Calculated properties

Crystal & System & Theory & Remark & Isotope shift of the harmonic wavenumber (³⁰Si in place of ²⁸Si at the defect's Si) [cm-1] \\
\hline
4H-SiC & Si antisite on the C site adjacent to a S substitutional on C, 4H polytype, charge 0, C1 symmetry, local vibrational mode: the 3rd highest of 3, in a phonon gap & r²SCAN & its lab check passed, but had no case like this & -8.6 \\